{"compound": "ScAlP₂", "space_group": "P3m1, no. 156", "method": "r2SCAN+rVV10", "V/N [Å3/atom]": 19.6}
{"compound": "Na2Mg(SO3)2·2H2O", "space_group": "P-1", "method": "r2SCAN+rVV10", "net spin moment [μ_B/atom]": 0.00}
{"compound": "BiAsS₃", "space_group": "P2₁, no. 4", "method": "r2SCAN+rVV10", "V/N [Å3/atom]": 26.1}
{"compound": "Ag₄CdFe₂SnO₈", "space_group": "P1, no. 1", "method": "r2SCAN", "net spin moment [μ_B/atom]": 0.00}
{"compound": "Sc2Te2S", "space_group": "Fddd", "method": "r2SCAN+rVV10", "calculated direct band gap [eV]": 0.50}
{"compound": "ordered CuI₀.₅Br₀.₅", "space_group": "I-42d, no. 122", "method": "r2SCAN", "V/N [Å3/atom]": 24.9}
{"compound": "Mg₂BeSi₃N₆", "space_group": "P1, no. 1", "method": "r2SCAN", "V/N [Å3/atom]": 9.8}
{"compound": "Mn₃Pd", "space_group": "P-4m2, no. 115", "method": "r2SCAN", "E(lowest collinear) − E(noncollinear) [meV per magnetic atom]": 10.0, "non-collinear energy gain ΔE at fixed cell and atomic positions [meV per magnetic atom]": 14.4, "stabilisation energy of non-coplanar magnetic order with respect to the lowest-energy planar or collinear order [meV per magnetic atom]": 0.0, "energy gain ΔE of the lowest spin order identified, collinear or noncollinear, vs. the candidate's own order [meV per magnetic atom]": 31.2, "spin-spin angle θ_ij of the nearest noncollinear pair [°]": 135, "net magnetic moment per magnetic atom with unconstrained spin directions [μ_B]": 0.00}
{"compound": "rhombohedral double perovskite Sr₂CrOsO₆ (0001) surface", "method": "r2SCAN+U", "surface energy σ [J m-2]": 1.68}
{"compound": "CaNbSe₃", "space_group": "R-3, no. 148", "method": "r2SCAN+rVV10", "formation energy [eV atom⁻¹]": -1.30}
{"compound": "Cu₂Hg₂SnSe₅", "space_group": "C2, no. 5", "method": "r2SCAN+rVV10", "formation energy [eV atom⁻¹]": -0.30}
{"compound": "Hf₂ZrNi₉", "space_group": "P6₃/mmc, no. 194", "method": "r2SCAN", "elastic shear modulus [GPa]": 83, "E [GPa]": 217}
{"compound": "Mn2TaAl", "space_group": "Fm-3m", "method": "PBEsol", "elastic shear modulus [GPa]": 117, "E [GPa]": 298}
{"compound": "boron trifluoride", "space_group": "P2₁/c, no. 14", "method": "GW (G₀W₀@r2SCAN)", "calculated electronic band gap [eV]": 14.50}
{"compound": "TlBiHg₄S₄", "space_group": "F-43m, no. 216", "method": "r2SCAN+rVV10", "formation energy [eV atom⁻¹]": 0.02}
{"compound": "TiAg4", "space_group": "I4/m", "method": "r2SCAN", "elastic shear modulus [GPa]": 43, "E [GPa]": 114}
{"compound": "GeN", "space_group": "Pbca, no. 61", "method": "r2SCAN", "V/N [Å3/atom]": 13.8}
{"compound": "HfTi₃O₅", "space_group": "P2₁, no. 4", "method": "r2SCAN+U", "calculated electronic band gap [eV]": 0.00}
{"compound": "Na2CoP2O7", "space_group": "P-421m", "method": "r2SCAN+U+rVV10", "V/N [Å3/atom]": 12.5}
{"compound": "BiCu₄O₄", "space_group": "P1, no. 1", "method": "r2SCAN+rVV10", "formation energy [eV atom⁻¹]": -0.76}
{"compound": "CoTiW2S6", "space_group": "P63", "method": "r2SCAN+rVV10", "net spin moment [μ_B/atom]": 0.00}
{"compound": "K₃Na₂Sr₃Nb₄Mo₄O₂₄", "space_group": "P-43m, no. 215", "method": "r2SCAN", "net spin moment [μ_B/atom]": 0.00}
{"compound": "ordered Rb₀.₅Li₀.₅NO₃", "space_group": "Pc, no. 7", "method": "r2SCAN", "elastic shear modulus [GPa]": 7, "E [GPa]": 18}
{"compound": "LiZn₂ScS₄", "space_group": "P-3m1, no. 164", "method": "HSE06", "calculated direct band gap [eV]": 3.51}